Calculated properties

Q: What does PBEsol give for ordered Sn<sub>0.5</sub>Si<sub>0.5</sub>O<sub>2</sub> (I-4m2)?
A: The mean electronic relative permittivity is 3.766, the long-wavelength refractive index (mean over directions) is 1.941 and the birefringence (extraordinary less ordinary index) is 0.026.

Task: estimate the PBEsol result for intermetallic Be<sub>4</sub>IrAl (F-43m) (remark: doubtful).
Answer: mean electronic relative permittivity 17.54 and long-wavelength refractive index (mean over directions) 4.188

Task: estimate the PBEsol result for ordered LuTa<sub>0.5</sub>Nb<sub>0.5</sub>O<sub>4</sub> (P-1) (2/2 superlattice).
Answer: mean electronic relative permittivity 4.954 and long-wavelength refractive index (mean over directions) 2.226

Task: estimate the PBEsol result for AuAlS<sub>2</sub> (gold aluminum sulfide) (P3m1).
Answer: mean electronic relative permittivity 11.09 and long-wavelength refractive index (mean over directions) 3.329